According to transition-state theory on rev-vdW-DF2//r2SCAN+rVV10, the reaction N-H* + MoOCl4 → N-MoOCl3* + HCl on (111)-oriented TiN terminated by a full monolayer of NH instead of the next plane of nitrogen (at a gas pressure of 10 Pa, in a 0.93 nm² simulation cell) (remark: this method missed its lab check on sticking probabilities; its electronic state is in doubt; the path was followed in a higher electronic state; the saddle may be that of another motion) has a log10 of the back-reaction rate constant in s⁻¹ at 250 °C of 6.2 and a decadic logarithm of the reaction probability per incident molecule at 250 °C of -1.5.
At the transition-state theory on optB88-vdW//r2SCAN+rVV10 level, bis(ethylcyclopentadienyl)ruthenium adsorbed on a full inhibitor layer of (3-aminopropyl)triethoxysilane (bound by APTES → SiC9H22NO3* + ½ H2; 1.3 per nm²) on bare Ru(0001) (1.57 nm² cell) (remark: not checked against measurements; with estimated vibrations) shows an Arrhenius activation energy of molecular desorption at 250 °C of 1.06 eV, a log10(k_des/s⁻¹) for molecular desorption at 150 °C of 5.6, a log10(k_des/s⁻¹) for molecular desorption at 250 °C of 8.1 and a log10(k_des/s⁻¹) for molecular desorption at 350 °C of 9.7.
According to transition-state theory on rev-vdW-DF2//r2SCAN+rVV10, the reaction Si(NCO)4 → Si(NCO)3* + NCO* at a full inhibitor layer of butanethiol (bound by BuSH → C4H9S* + ½ H2; 6.1 per nm²) on bare Cu(111) (1.48 nm² cell, gas at 10 Pa) (remark: not checked against measurements; from a constrained structure, not a true saddle; includes a rearrangement of the surface; the inhibitors move aside, over an unknown barrier; with estimated vibrations) has a lg(k/s⁻¹) for the reaction starting from the adsorbed state, 250 °C of -45.4.
At the HSE06-D3(BJ)//r2SCAN+rVV10 level, HfCl4 adsorbed on a full inhibitor layer of benzotriazole (bound by benzotriazole + OH* → C6H4N3* + H2O; 4.2 per nm²), less one molecule per cell, on a-HfO2 (6.7 OH/nm²) (surface cell area 1.19 nm²) (remark: not checked against measurements; it binds more strongly between the inhibitors; one patch of a glass that a learned potential made) shows a molecular adsorption energy (negative if bound) of -1.13 eV.